DFT results

A (010)-oriented surface of AlIn2Sb2As (Imm2) (13.3 Å thick film) was studied in r²SCAN (remark: doubtful: it includes the strain energy of another functional's geometry), where its surface energy per unit area equals 0.46 J/m².

A (001)-oriented surface of FeSi-type AlPt (7.4 Å thick film) was studied in GGA-PBE, where its surface energy per unit area equals 1.36 J/m².

A (10-10)-oriented surface of AlN (10.8 Å thick film) was studied in PBE+D3(BJ) (remark: doubtful: it includes the strain energy of another functional's geometry), where its surface energy per unit area equals 2.59 J/m².

Within GGA-PBE, a (001)-oriented surface of Al2Ga (Immm) (17.4 Å thick film) is found to have a surface energy per unit area of 0.92 J/m².

Within r²SCAN, a (100)-oriented surface of PtSnTe4 (C2/m) (16.4 Å thick film) (remark: doubtful: it includes the strain energy of another functional's geometry) is found to have a surface energy per unit area of 0.02 J/m².

Within MACE-MPA-0 (machine-learned potential), the (001) surface of wolframite-type ScTaO4 (P2/c) (7.6 Å film) is found to have a surface energy per unit area of 1.29 J/m².

Within GGA-PBEsol, a (11-20)-oriented surface of ZnCdS2 (P3m1) (3.9 Å thick film) is found to have a surface energy per unit area of 0.33 J/m².

Within PET-OMAD-S+D3(BJ) (machine-learned potential), a (11-20)-oriented surface of RbCsH2 (R-3m) (11.0 Å thick film) is found to have a surface energy per unit area of 0.38 J/m².